DFT results

Within r²SCAN+rVV10, BiCeNSe2 (P4/nmm, tetragonal) is found to have an energy above the ground-state hull of 30 meV per atom, an atomisation energy per atom of 4.58 eV atom⁻¹, a theoretical density of 7.25 g/cm3 and a formation energy with SOC of -1.116 eV atom⁻¹.
InGa intermetallic (P2_1/m, monoclinic) was studied in r²SCAN, where its N_5s(EF) of In in states/(eV·In atom) equals 0.10, its N_5p(EF) of In in states/(eV·In atom) equals 0.23, its N_4s(EF) of Ga in states/(eV·Ga atom) equals 0.076 and its N_4p(EF) of Ga in states/(eV·Ga atom) equals 0.29.